We ran DFT-r2SCAN on interstitial Ti in amorphous La2O3 (mean over sites) (remark: the same calculation in HSE06 failed its lab check; a learned potential made the glass) and found that its (+2/0) transition level above the valence band is 3.26 eV.

When amorphous B78N22 at 2.094 g/cm³ is calculated with r2SCAN+rVV10 (remark: a learned potential made the glass), the Young's modulus is 224.155 GPa, the mean coordination is 4.472, the average bond length is 1.684 Å, the ΔEf is -0.227 eV/atom and the p is -1.982 GPa.

We ran r2SCAN+rVV10 on amorphous Ge15In13Se72 (remark: a learned potential made the glass) and found that its ρ is 4.61 g/cm³.

We ran r2SCAN+D3 on a-As29Ge7Te64 (remark: a learned potential made the glass) and found that its formation energy E_f is 0.095 eV/atom.

When a Cl(O) center in a-W0.25O0.75 (site-averaged, EF − E_VBM = 0, reservoirs: Cl2 molecules and O2 molecules) is calculated with DFT-HSE06 (remark: this method failed its lab check; a learned potential made the glass), the defect formation energy (q = +1) is -0.94 eV and the defect formation energy (q = 0) is 2.34 eV.

When amorphous WO3/In2O3-doped SnO2 (15.8 mol% WO3 and 5.3 mol% In2O3) is calculated with r2SCAN+rVV10 (remark: a learned potential made the glass; this method failed its lab check; its conductivities tend to be low), the κAF(300 K) is 0.747 W/(m K) and the thermal diffusivity (300 K) is 0.311 mm²/s.

We ran r2SCAN+rVV10 on amorphous Si54Al26Y14B6 oxynitride with 45% N (remark: a learned potential made the glass) and found that its Born effective charge averaged over Al atoms is 2.77 e, its Born effective charge averaged over B atoms is 2.09 e, its Born effective charge averaged over N atoms is -2.31 e, its Born effective charge averaged over O atoms is -1.97 e, its Born effective charge averaged over Si atoms is 3.16 e and its Born effective charge averaged over Y atoms is 3.67 e.

We ran r2SCAN with HSE06's shift on a-Si0.53Al0.47OxNy (N/(N+O) = 0.42) (remark: a learned potential made the glass) and found that its calculated optical band gap (Tauc) is 5.229 eV and its index of refraction at 633 nm is 1.789.